| Formula | Symmetry | System | Functional | Remark | Result |
|---|---|---|---|---|---|
| hexagonal AsCaHg | No. 194 | - | DFT-r2SCAN | doubtful | D(E) averaged from about 0.2 eV below to about 0.2 eV above EF 0.376 states/eV per atom |
| orthorhombic LiRh3 | No. 44 | +0.8% biaxial strain in the (100) plane | DFT-PBE | - | D(E) averaged from about 0.2 eV below to about 0.2 eV above EF 0.912 states/eV per atom; ⟨vF⟩ 3.995 10⁵ m/s; elastic strain energy 1.776 meV atom⁻¹; mean in-plane stress (negative in compression) 2.755 GPa |
| stannite Cu2GeTe4Zn | - | - | WC | doubtful | D(E) averaged from about 0.2 eV below to about 0.2 eV above EF 0.081 states/eV per atom |
| BaAl4Si3 | P4/mmm | - | r2SCAN+D3(BJ) | - | D(E) averaged from about 0.2 eV below to about 0.2 eV above EF 0.353 states/eV per atom |
| orthorhombic AlGaSe3 | No. 74 | on the lattice of GaAlS3 | DFT-PBEsol | - | D(E) averaged from about 0.2 eV below to about 0.2 eV above EF 0.157 states/eV per atom |
| Li3In2 | R-3m | - | PW91 | - | D(E) averaged from about 0.2 eV below to about 0.2 eV above EF 0.211 states/eV per atom |
| MoSiC2 | P3m1 | - | DFT (LDA) | - | D(E) averaged from about 0.2 eV below to about 0.2 eV above EF 0.441 states/eV per atom |
| tetragonal MoTa | No. 129 | - | LAK | - | D(E) averaged from about 0.2 eV below to about 0.2 eV above EF 0.620 states/eV per atom; ⟨vF⟩ 6.525 10⁵ m/s |
| In3SbSe3Te3 | Pm | on the lattice of Bi3SbSe3Te3 | DFT (LDA) | - | D(E) averaged from about 0.2 eV below to about 0.2 eV above EF 0.209 states/eV per atom |
| orthorhombic In2Ru | No. 70 | - | DFT-r2SCAN | - | D(E) averaged from about 0.2 eV below to about 0.2 eV above EF 0.115 states/eV per atom; G_VRH 54.10 GPa; Young's modulus E in the Hill approximation 142.5 GPa; νH 0.317; longitudinal sound velocity vl (polycrystalline) 4.491 km/s; vt (polycrystal) 2.325 km/s |
| orthorhombic BiCr2O6Tl | No. 25 | on the lattice of TlBiMo2O6 | TPSS | - | D(E) averaged from about 0.2 eV below to about 0.2 eV above EF 0.417 states/eV per atom; spin polarization near EF 87.43 %; largest atomic spin magnetic moment 2.213 μ_B |
| tetragonal ordered Ba0.5Sr0.5NbO3 | No. 123 | - | DFT-PBEsol | - | D(E) averaged from about 0.2 eV below to about 0.2 eV above EF 0.247 states/eV per atom |
| tetragonal Ni3Pd2 | No. 139 | - | DFT-r2SCAN | - | D(E) averaged from about 0.2 eV below to about 0.2 eV above EF 1.227 states/eV per atom; spin polarization near EF -71.82 %; largest atomic spin magnetic moment 0.872 μ_B |
| orthorhombic In4NPSb2 | No. 25 | - | revPBE | - | D(E) averaged from about 0.2 eV below to about 0.2 eV above EF 0.160 states/eV per atom |
| tetragonal Ga2NNi2 | No. 123 | - | DFT (LDA) | - | D(E) averaged from about 0.2 eV below to about 0.2 eV above EF 0.552 states/eV per atom |
| tetragonal AuBi3 | No. 123 | at 1 GPa | DFT-PBEsol | - | D(E) averaged from about 0.2 eV below to about 0.2 eV above EF 0.466 states/eV per atom; ⟨vF⟩ 10.94 10⁵ m/s |
| orthorhombic NbSi2Zr | No. 47 | at 7.5 GPa | DFT-r2SCAN | - | D(E) averaged from about 0.2 eV below to about 0.2 eV above EF 0.498 states/eV per atom |
| B2 AlRh | No. 221 | at 12 GPa | DFT-PBE | - | D(E) averaged from about 0.2 eV below to about 0.2 eV above EF 0.254 states/eV per atom; ⟨vF⟩ 5.957 10⁵ m/s |
| bcc Ta | - | +0.5% biaxial strain in the (001) plane | DFT-PBE | - | D(E) averaged from about 0.2 eV below to about 0.2 eV above EF 1.310 states/eV per atom; ⟨vF⟩ 6.083 10⁵ m/s |
| tetragonal BiSe6Sr2Ti | No. 123 | - | DFT-PBE | - | D(E) averaged from about 0.2 eV below to about 0.2 eV above EF 0.475 states/eV per atom |
| trigonal MoReS3Se | No. 156 | -1.5% biaxial strain in the (0001) plane | PBE+D3(BJ) | - | D(E) averaged from about 0.2 eV below to about 0.2 eV above EF 0.334 states/eV per atom; elastic strain energy 4.706 meV atom⁻¹; mean in-plane stress (negative in compression) -3.049 GPa |
| RhCo | P-6m2 | -2.4% biaxial strain in the (10-10) plane | DFT-PBE | - | D(E) averaged from about 0.2 eV below to about 0.2 eV above EF 1.153 states/eV per atom; ⟨vF⟩ 3.457 10⁵ m/s; spin polarization near EF -2.34 %; largest atomic spin magnetic moment 1.895 μ_B |
| tetragonal MoO6Re | No. 99 | +3% uniaxial strain along [100] | DFT-r2SCAN | - | D(E) averaged from about 0.2 eV below to about 0.2 eV above EF 0.167 states/eV per atom |
| tetragonal HfNbO6Pb2 | No. 123 | +0.75% biaxial strain in the (100) plane | DFT-PBEsol | doubtful | D(E) averaged from about 0.2 eV below to about 0.2 eV above EF 0.338 states/eV per atom |